Simulation summary

Compound & Space group & Case & Method & Remark & Highest zone-center phonon frequency [cm⁻¹] \\
\hline
Ruddlesden-Popper strontium orthostannate & I4/mmm & -2.4% biaxial strain in the (100) plane & SevenNet-0 (machine-learned potential) & without LO-TO splitting & 733 \\
TiW & Cmmm & -1.5% uniaxial strain along [010] & PET-MAD-S 1.6 (machine-learned potential) & without LO-TO splitting & 226 \\
Rh$_{3}$Si$_{2}$ & P-3m1 & +2% biaxial strain in the (0001) plane & MACE-MPA-0 (machine-learned potential) & without LO-TO splitting & 308 \\
ordered In$_{0.5}$Ga$_{0.5}$N & P-4m2 & +4.5% uniaxial strain along [001] & LDA & without LO-TO splitting & 633 \\
V$_{2}$FeSi & Fm-3m & - & PET-OMat-S (machine-learned potential) & not the ground state; without LO-TO splitting & 354 \\
germanium selenide (GeSe) & - & freestanding sheet & PET-OMat-S (machine-learned potential) & doubtful: it relaxed to a cell whose proportions differ from the given one's by over 8%; without LO-TO splitting & 232 \\
Al8P3As5 & Pm & -3.6% uniaxial strain along [001], other dimensions held & PBEsol & without LO-TO splitting & 456 \\
Ag$_{2}$Ga$_{3}$ & P-3m1 & - & MACE-MPA-0 (machine-learned potential) & without LO-TO splitting & 153 \\